Computed values

compound; space group; functional; result
ZrTi5Rh6; Cmmm; r²SCAN; "resistivity times mean free path along worst axis 17.0 ×10⁻¹⁶ Ω m²; spin polarisation of current -19 %"
MgZr2Cu; P4mm; r²SCAN; resistivity times mean free path along worst axis 20.6 ×10⁻¹⁶ Ω m²
Cu2PdGeS4; I-42m; r²SCAN; resistivity times mean free path along worst axis 38.1 ×10⁻¹⁶ Ω m²
Pt6GaAl; P4/mmm; r²SCAN; resistivity times mean free path along worst axis 11.0 ×10⁻¹⁶ Ω m²
Mg6Pd; Cmcm; r²SCAN; resistivity times mean free path along worst axis 17.8 ×10⁻¹⁶ Ω m²
FeB-type YNi; -; r²SCAN; resistivity times mean free path along worst axis 25.1 ×10⁻¹⁶ Ω m²
Sr2NiRh3As4; P-4m2; r²SCAN; resistivity times mean free path along worst axis 36.1 ×10⁻¹⁶ Ω m²
Nb2CuZn; P4/mmm; r²SCAN; resistivity times mean free path along worst axis 13.5 ×10⁻¹⁶ Ω m²
Sc2Ir5AlB2; P4/mbm; r²SCAN; resistivity times mean free path along worst axis 314 ×10⁻¹⁶ Ω m²
La4IrPtAg2; P2/m; r²SCAN; resistivity times mean free path along worst axis 24.9 ×10⁻¹⁶ Ω m²
Sr2Pt3ZnAl4; P-4m2; r²SCAN; resistivity times mean free path along worst axis 30.3 ×10⁻¹⁶ Ω m²
HfAgIn2; P4/mmm; r²SCAN; resistivity times mean free path along worst axis 14.4 ×10⁻¹⁶ Ω m²
Nb2Ru5B2Sb; P4/mbm; r²SCAN; resistivity times mean free path along worst axis 118 ×10⁻¹⁶ Ω m²
HfTaSi2As2; P4mm; r²SCAN; resistivity times mean free path along worst axis 66.7 ×10⁻¹⁶ Ω m²
La2ScNi9; R-3m; r²SCAN; resistivity times mean free path along worst axis 35.4 ×10⁻¹⁶ Ω m²
Rh4Zn3Ge; R-3m; r²SCAN; resistivity times mean free path along worst axis 14.1 ×10⁻¹⁶ Ω m²
Ca3AgGa3Si2; P-62m; r²SCAN; resistivity times mean free path along worst axis 37.2 ×10⁻¹⁶ Ω m²
Ag3Zn2In2; P-1; r²SCAN; resistivity times mean free path along worst axis 14.3 ×10⁻¹⁶ Ω m²
ScMgZr2N; P4/mmm; r²SCAN; resistivity times mean free path along worst axis 17.1 ×10⁻¹⁶ Ω m²
Co2Rh3Ir3; Immm; r²SCAN; "resistivity times mean free path along worst axis 7.53 ×10⁻¹⁶ Ω m²; spin polarisation of current -11 %"
Ni9Pt2Cu; P4/mmm; r²SCAN; "resistivity times mean free path along worst axis 8.01 ×10⁻¹⁶ Ω m²; spin polarisation of current 46 %"
ZrAuZn; Immm; r²SCAN; resistivity times mean free path along worst axis 28.0 ×10⁻¹⁶ Ω m²
LaAl2; P6_3/mmc; r²SCAN; resistivity times mean free path along worst axis 17.2 ×10⁻¹⁶ Ω m²
BaRh2Sb2; P4/nmm; r²SCAN; resistivity times mean free path along worst axis 56.9 ×10⁻¹⁶ Ω m²
La5Al2Bi; I4/mcm; r²SCAN; "resistivity times mean free path along worst axis 48.3 ×10⁻¹⁶ Ω m²; spin polarisation of current -3 %"
LaNi9Si2; I4_1/amd; r²SCAN; resistivity times mean free path along worst axis 27.4 ×10⁻¹⁶ Ω m²
Ca2Zn5Si; Cmcm; r²SCAN; resistivity times mean free path along worst axis 22.6 ×10⁻¹⁶ Ω m²
UHfS4; Imma; r²SCAN+rVV10; "resistivity times mean free path along worst axis 490 ×10⁻¹⁶ Ω m²; spin polarisation of current 100 %"
HfTi2Al2; P4/mbm; r²SCAN; resistivity times mean free path along worst axis 49.0 ×10⁻¹⁶ Ω m²
MgIrCuZn; Pmmm; r²SCAN; resistivity times mean free path along worst axis 15.0 ×10⁻¹⁶ Ω m²
SrAg8Te6; R-3; r²SCAN+rVV10; resistivity times mean free path along worst axis 45.5 ×10⁻¹⁶ Ω m²
Y2Co5Ga2; R-3m; r²SCAN; "resistivity times mean free path along worst axis 31.3 ×10⁻¹⁶ Ω m²; spin polarisation of current 20 %"